Computed values

Task: estimate the LDA result for AlInN2 [R-3m] (+1.5% [0001] uniaxial strain).
Answer: static k value 29